Within HSE06, an O vacancy with added 2 H near the interface of amorphous Al2O3 on amorphous InGa3Zn2O8 (0.7 Å into the amorphous Al2O3 from interface 1) (remark: one site in one model; this method missed its lab check) is found to have an a_iso (1H, atom with the most spin, q = +1) of 667.5 MHz.

Within HSE06+D3(BJ), a near-interfacial H_i defect in the a-HfO2/single-layer WSe2 heterostructure (0.3 Å into the monolayer WSe2 from interface 1, bonded to 1 O at charge +1, bonded to 1 Hf at charge -1) (remark: one site in one model; this method missed its lab check) is found to have an a_iso (1H, atom with the most spin, q = 0) of 561.3 MHz.

interstitial H atom in the vicinity of the a-SiO2/a-InGaZnO4 interface (5.7 Å into the amorphous SiO2 from interface 1, bonded to 1 O at charge +1, bonded to 1 Si at charge -1) was studied in HSE06 (remark: one site in one model; this method missed its lab check), where its a_iso (1H, atom with the most spin, q = 0) equals 1456.0 MHz.

Within HSE06, interstitial H near the interface of monoclinic ZrO2(001) on amorphous SiO2 (6.3 Å into the amorphous SiO2 from interface 1, bonded to 1 O at charge +1, bonded to 1 Si at charge -1) (remark: one site in one model; this method missed its lab check) is found to have an a_iso (1H, atom with the most spin, q = 0) of 1458.7 MHz.

an extra hydrogen atom in an interstitial position near the boundary between Al2O3 (amorphous) and In2O3(001) (bixbyite) (7.3 Å into the bixbyite In2O3 from interface 1, bonded to 1 O at charge +1, bonded to 2 In at charge -1) was studied in HSE06 (remark: one site in one model; this method missed its lab check), where its a_iso (1H, atom with the most spin, q = 0) equals 1227.9 MHz.

interstitial H near the interface of Al2SiO5 on GaN(0001) (5.1 Å into the GaN from interface 2, the N face, (000-1), of GaN against Al2SiO5, bonded to 1 Ga + 1 N at charge +1, bonded to 3 Ga at charge -1) was studied in HSE06 (remark: one site in one model; this method missed its lab check), where its a_iso (1H, atom with the most spin, q = 0) equals 1176.8 MHz.

interstitial H atom in the vicinity of the a-Al2O3/a-InGaZn4O7 interface (2.2 Å into the amorphous InGaZn4O7 from interface 1, bonded to 1 O at charge +1, bonded to 2 Ga at charge -1) was studied in HSE06 (remark: one site in one model; this method missed its lab check), where its a_iso (1H, atom with the most spin, q = 0) equals 1006.0 MHz.

interstitial H near the interface of amorphous Al2O3 on amorphous SiO2 (5.1 Å into the amorphous SiO2 from interface 1, bonded to 1 O at charge +1, bonded to 1 Si at charge -1) was studied in HSE06 (remark: one site in one model; this method missed its lab check), where its a_iso (1H, atom with the most spin, q = 0) equals 1453.6 MHz.